DFT results

Task: estimate the PBE0-D3(BJ)/SMD//B3LYP-D4 with 12 explicit outer waters result for the aqueous half-reaction [MoO3Cl2(H2O)]²⁻ + H⁺ + e⁻ ⇌ [MoO2Cl2(OH)]²⁻ + H2O (remark: the method's mean absolute error on like measurements is 0.19 V).
Answer: standard reduction potential E° versus the standard hydrogen electrode 0.05 V

Task: estimate the r2SCAN ΔSCF on r2SCAN+rVV10 geometries result for a C atom (in C3H9Si; bonded to 3 H and Si; one of 3 alike) of the adsorbed product of the step SiMe3Cl → SiMe3* + Cl* on bare Si(100), with buckled dimers (p(2×2)) (coverage 0.85 per nm²) (remark: its lab check passed, but had no case like this; the product may have lower forms).
Answer: C 1s binding energy (referenced to the vacuum level of the adsorbate-free surface, calibrated to one measured line) 289.00 eV

Q: What does r2SCAN+rVV10//rev-vdW-DF2 give for surface-bound CH2CHCH2 on aluminum-terminated θ-CuAl2(001) (remark: the same calculation in rev-vdW-DF2 missed its lab check)?
A: The E_f (vs. CH4(g), H2(g)) is 2.30 eV.

Q: What does HSE06 on r2SCAN geometries give for an In atom (bonded to 6 O at 2.06 to 2.55 Å) in a-In–Ga–Zn–O with cation ratio In:Ga:Zn = 1:1:4 (quenched structure 3, no defects) (remark: such values missed their lab check, which had only other elements; a learned potential made the glass; the sign means little, as η is near 1)?
A: The ¹¹⁵In NMR quadrupolar coupling parameter C_Q is -244 MHz.

Task: estimate the PBEsol + Landauer transport result for P substituting for Al at the Σ3 (112)[1-10] symmetric tilt grain boundary in L12 Al3Sc (number of solute atoms per unit GB area = 1.22 nm⁻²) (remark: the same calculation in r2SCAN missed its lab check on pure metals' clean boundaries; may not be converged).
Answer: segregation-induced change in GB specific resistance -0.010 fΩ m², RA product 1.73 fΩ m², electron reflection coefficient R (mean) 49.4 % and Landauer conductance per unit area 0.2857 ×10¹⁵ S/m²

Task: estimate the ωB97M-V/SMD//B3LYP-D4 result for the Cl2-induced oxidation in water of the Si–Ge linkage in a Si(GeH3)(OH)2–GeH3 cluster representing SiGe (3 additional explicit water molecules, 1 M etchant, single-step oxidation) (remark: this method missed its lab check; the change with temperature is unreliable; ωB97M-V's barriers for Ge and SiGe are far above those from measured etch rates).
Answer: maximum Gibbs energy rise from the reactants or any minimum to a later transition state at 80 °C 89.4 kJ/mol and log10 of the reaction rate per bond in 1/s from the Eyring equation at 80 °C with 1 M etchant -0.4

Task: estimate the r2SCAN+rVV10 result for Ir3 cluster on freestanding monolayer MoS2 with one in 16 top S atoms missing (putative global minimum, unreacted with the surface) (remark: this method missed its lab check; each separated part has a vacancy of its own).
Answer: binding energy per atom relative to isolated adatoms (positive = bound) -0.12 eV and E_(N−1) + E_1 − E_N (adsorbed clusters and isolated adatom) 0.47 eV

Task: estimate the r²SCAN result for Er-doped polar orthorhombic HfO2 (Pca2₁) with Er on 18.8% of cation sites and charge-compensating vacancies on 4.69% of O sites (cell and ions relaxed to zero stress, single Hf26Er6O61 SQS cell, single-domain state, 1 along the long axis, 3 along P measured from the fluorite phase) (remark: not checked against measurements; the polar phase is strongly distorted; functionals disagree widely).
Answer: d33 -0.4 pm/V and effective piezoelectric coefficient d33,f of a clamped film along c -0.13 pm/V

Q: What does r²SCAN give for a Zn atom (neighbours O at 1.92, 1.97 and 2.31 Å; H at 1.57 Å; nearest metal Zn at 2.93 Å; 1.57 Å from the defect) at an O vacancy holding one H (charge -1; as H on metal; the missing O was bonded to 1 In, 1 Ga and 1 Zn; nearest metals Zn at 1.8 Å, In at 2.3 Å, Ga at 2.8 Å, Zn at 3.2 Å and Ga at 3.5 Å) in a-In–Ga–Zn–O with cation ratio In:Ga:Zn = 1:3:2 (remark: such values missed their lab check; a learned potential made the glass; metals trap two of the electrons, and in HSE06 such forms are almost never as stable as charge +1; includes a lasting rearrangement of the glass)?
A: The ⁶⁷Zn NMR quadrupolar coupling parameter C_Q is 39.5 MHz and the η_Q is 0.62.

Task: estimate the r²SCAN result for Co at the Σ27 (115)[1-10] symmetric tilt grain boundary in fcc Cu (most stable site, one solute atom per 1.00 nm²).
Answer: distance from the Co solute to the nearest Cu atom 2.53 Å, Bader charge on the Co solute atom 0.24 e, Hirshfeld magnetic moment of the cobalt solute 1.90 μB and atomic volume of the Co solute (Voronoi) 12.6 Å³

Q: What does HSE give for a Si dangling bond (backed by three Si) with added H near the interface of HfO2 on Si(001) (0.6 Å into the Si from interface 1, the upper (001) face of Si against HfO2) (remark: one site in one model; a nearby site is lower; a lower state of another sort isn't counted; a lower structure may be missing; this method missed its lab check)?
A: The hydrogen binding energy referenced to the free atom for a Fermi level at the silicon valence band edge (positive when bound) is 3.24 eV.

Q: What does r2SCAN with HSE06 band edges + a polaron self-interaction correction give for Ag replacing Cd (AgCd) in cubic cadmium(II) sulfide (space group F-43m, no. 216) (growth conditions chosen to minimise the dopant's formation energy, chemical potentials of -0.17 eV (Ag) and -1.58 eV (Cd) referenced to the elements) (remark: not checked against measurements)?
A: The formation energy (charge 0, Fermi level at VBM) is 0.88 eV.

Q: What does RPBE give for the W adatom on bcc W(321) (ideal cut) (remark: the same calculation in r2SCAN missed its lab check)?
A: The migration energy along [-111] is 0.90 eV and the E_act for diffusion along [-111] (formation energy + hopping barrier) is 1.63 eV.

Task: estimate the B2GP-PLYP-D3(BJ)//ωB97X-D3(BJ) result for the gas-phase dissociative electron attachment e⁻ + W(CO)4(N2) → W(CO)3(N2)⁻ + CO (remark: not checked against measurements).
Answer: thermochemical onset at 0 K 0.26 eV

Task: estimate the PBEsol on rescaled r2SCAN geometries (VASP) result for interstitial He at the stacking fault (4,1) on (0001) in SiC (space group P63mc) (4H polytype, Zhdanov numbers counted towards the Si face, charge 0, relative to its lowest site in the bulk) (remark: not checked against measurements).
Answer: site energy E_site for a position adjacent to 4 Si and offset 0.9 Å from the middle of the fault toward the cation-polar face 0.538 eV and E_site (3.7 Å from the fault midplane toward the cation face, neighbors: 3 Si + 3 C) -0.009 eV

Task: estimate the rev-vdW-DF2//r2SCAN+rVV10 result for the reaction SiH4(g) + H* → SiH3* + H2(g) (exchange with a surface group; the two bonds swap partners) at a surface Ge atom next to Ge on H-passivated Si(001)-(2×1) (2.36 nm² surface cell) (remark: not checked against measurements).
Answer: adsorption energy before reaction, E(adsorbed) − E(separated) -0.19 eV, reaction energy from separated reactants to separated products -0.33 eV, reaction energy excluding product desorption (separated reactants to adsorbed products) -0.36 eV and desorption energy of the gaseous product 0.03 eV

Task: estimate the r2SCAN+rVV10//rev-vdW-DF2 result for cleavage of chlorine from surface-bound MoOCl4, with MoOCl3 and Cl both staying adsorbed, on Mo3Si(110) terminated by silicon (remark: the same calculation in rev-vdW-DF2 missed its lab check).
Answer: forward barrier E_a,fwd, referenced to the adsorbed reactant 0.06 eV and transition-state level on the energy profile, with the gas-phase reactant as zero -3.62 eV

Task: estimate the HSE06 on r2SCAN geometries result for an O atom (bonded to 3 In and 1 Ga; to 2 In and 1 Ga without the defect; 2.80 Å from the defect) at an O vacancy holding two H (charge 0; as two H on metals; the missing O was bonded to 3 In and 1 Ga; nearest metals Ga at 1.9 Å, In at 2.2 Å, In at 2.3 Å, In at 2.5 Å and In at 3.4 Å) in amorphous indium gallium oxide with an atomic In:Ga ratio of 2:1 (remark: such values missed their lab check; a learned potential made the glass).
Answer: oxygen-17 quadrupolar coupling C_Q 4.42 MHz

Q: What does LAK ΔSCF on r2SCAN geometries give for a Ga atom (neighbours O at 1.85, 1.88 and 1.88 Å; H at 1.55 Å; nearest metal Zn at 3.09 Å; 1.55 Å from the defect) at an O vacancy holding one H (charge -1; as H on metal; the missing O was bonded to 1 Ga and 2 Zn; nearest metals Ga at 1.6 Å, Zn at 2.4 Å, Zn at 2.8 Å, Zn at 3.3 Å and Ga at 3.3 Å) in low-density a-InGaZnO4 model with ρ = 5.53 g·cm⁻³ (remark: not checked against measurements; a learned potential made the glass; metals trap two of the electrons, and in HSE06 such forms are almost never as stable as charge +1; without the cell's charged background, about 0.2 eV higher per unit of positive charge)?
A: The ΔBE(Ga 2p) relative to the Ga mean in the defect-free film is 0.16 eV.

Task: estimate the ωB97M-V//ωB97X-D3(BJ) result for gaseous CHBr3 (name: tribromomethane).
Answer: Br 4p character of the excess-electron orbital in the relaxed anion 66 %, C 2p character of the excess-electron orbital in the relaxed anion 23 %, C 2s character of the excess-electron orbital in the relaxed anion 8 % and root-mean-square radius of the excess electron's orbital at the optimized anion geometry 2.1 Å

Q: What does r²SCAN give for a Ga atom (with a share of the trapped electrons; neighbours O at 1.91, 1.94 and 2.02 Å; nearest metal Zn at 2.48 Å; 1.62 Å from the defect) at an O vacancy (charge 0; the missing O was bonded to 1 Ga and 2 Zn; nearest metals Ga at 1.6 Å, Zn at 1.6 Å, Zn at 2.8 Å, Zn at 3.0 Å and Zn at 3.3 Å) in a-In–Ga–Zn–O with cation ratio In:Ga:Zn = 2:1:1 (remark: not checked against measurements; a learned potential made the glass; with the core hole its sign may differ)?
A: The ΔE_B(Ga 1s, initial state) with respect to the pristine-film Ga average is 0.15 eV and the initial-state gallium 1s core-electron binding energy minus that of the same atom without the defect is -0.07 eV.

Task: estimate the PBEsol at r2SCAN's lattice result for a F–N defect pair (FO–NO) in cubic yttrium(III) oxide (space group Ia-3, no. 206) (charge state 0, C1 symmetry).
Answer: average distance between the defect N atom and 4 neighboring Y atoms 2.241 Å and average distance between the defect F atom and 2 neighboring Y atoms 2.342 Å

Task: estimate the r2SCAN+rVV10 result for tetragonal (P42/nmc) Hf0.5Zr0.5O2 with Nb on 12.5% of the cation sites and compensating vacancies on 3.12% of the cation sites (stress-free, one quasi-random Zr14Hf13Nb4O64 cell) (remark: the tetragonal cell is distorted, and is tetragonal only on average).
Answer: crystallographic density 7.788 g/cc and effective IR-active phonon frequency 214 cm^-1

Q: What does HSE06 on r2SCAN+rVV10 geometries give for Hf0.5Zr0.5O2 (polar orthorhombic, No. 29) doped with La on 6.25% of cation sites and F on 3.12% of anion sites (cell and ions relaxed to zero stress, single Hf15Zr15La2O62F2 SQS cell) (remark: not checked against measurements)?
A: The calculated E_g (counting any defect levels) is 5.67 eV.